First-principles data

At the r²SCAN level, the Ti_In defect (4-fold site) in In4MnCaS8 (R3m, #160) (site fraction 1/8) (remark: not the ground state) shows a ΔE_sub of -0.96 eV. According to r²SCAN+D3(BJ), the Sn_Si defect in CrB-type yttrium monosilicide (site fraction 1/16) has a ΔE_sub of 0.50 eV. According to HISS+SOC, a sheet of TlCl2Br (Cm) (1 layer) has a theoretical bandgap energy of 3.60 eV. At the GGA-PBEsol level, LaCaO4 (010) (Cm, #8) (d_slab = 6.0 Å) shows a ⟨d_NN⟩ of 1.933 Å, an extent of the slab's atomic coordinates along the surface normal of 4.167 Å and a shortest interatomic contact of 1.349 Å. According to PET-OMat-S (machine-learned potential), Fe4Nb2Zr2AsP3 (Pm, #6) has a volume of 13.7 A^3/atom. At the r²SCAN level, the (100) surface of TiCo5 (Cmmm) (5.2 Å film) (remark: doubtful) shows a work function of 4.20 eV. At the r²SCAN level, Pb substituting for Cu in AgCuInGaSe4 (I-4) (1 in 4) shows a lattice parameter along the a axis of 6.009 Å, a unit-cell parameter c of 11.53 Å, a mean distance between the dopant and its 4 nearest neighbours of 2.907 Å and a per-atom volume change ΔV/V_0 of 5.235 %. According to rev-vdW-DF2, Sn2GeS6 (C2/m, #12) has a volume of 21.9 A^3/atom. At the HSE level, the Na_Ge defect in half-Heusler PtTiGe (site fraction 1/8) (remark: doubtful: it includes the strain energy of another functional's geometry) shows a ΔE_sub of 4.38 eV. According to r²SCAN, MgAgSn (F-43m) has a lattice parameter along the a axis of 6.480 Å, a mass density of 6.125 g/cc, a ⟨d_NN⟩ of 2.806 Å and a shortest interatomic contact of 2.806 Å. At the MACE-MPA-0 (machine-learned potential) level, Rh3Ti2Y (P4/mmm, #123) shows a volume of 16.8 A^3/atom. At the MACE-MPA-0 (machine-learned potential) level, the V_Se⁰ defect in Cd4SSeTe2 (P-4m2, #115) (32-atom supercell, referenced to the pure elements) shows a formation energy of 2.37 eV.